transition-state theory on RPBE//r²SCAN+rVV10 run on α-cristobalite SiO2(101) slab with 4.9 single Si–OH groups per square nanometer of surface, reaction Y-O-H* + LaCp3 → Y-O-La(C5H5)2* + CpH (next cycle's ligand exchange; following O-H* + YCp3 → O-Y(C5H5)2* + CpH and then O-Y(C5H5)2* + H2O → O-Y(C5H5)(OH)* + CpH and then O-Y(C5H5)(OH)* + H2O → O-Y(OH)2* + CpH; the grafted Y is bonded to three O and one OH of the surface), simulation cell of area 1.63 nm² (remark: r2SCAN+rVV10 missed its lab check on barriers; a surface group had already gained or lost an atom, unlike in the equation; the starting fragment isn't quite the equation's) finished: log10 of the rate constant (s⁻¹) for reaction from the adsorbed state at 100 °C = 0.4, log10 of the rate constant (s⁻¹) for reaction from the adsorbed state at 200 °C = 2.9, log10 of the rate constant (s⁻¹) for reaction from the adsorbed state at 300 °C = 4.5, log10 of the rate constant (s⁻¹) for reaction from the adsorbed state at 400 °C = 5.7